First-principles data

the H-transfer step from adsorbed COH to the Rh(100) surface, COH* → CO* + H* was studied in rev-vdW-DF2, where its O-H distance in the transition state (breaking bond) equals 1.36 Å, its magnitude of the transition state's imaginary frequency (rigid slab) equals 1504 cm-1, its net Bader charge on the adsorbate in the transition state equals -0.32 e and its zero-point correction to the forward barrier equals -0.17 eV.
Within rev-vdW-DF2, dissociation of adsorbed H₂O into OH* and H* on Al-terminated Ni₂Al₃(10-11) is found to have a O-H distance in the transition state (breaking bond) of 1.28 Å, a magnitude of the transition state's imaginary frequency (rigid slab) of 1340 cm-1, a net Bader charge on the adsorbate in the transition state of -0.74 e and a zero-point correction to the forward barrier of -0.17 eV.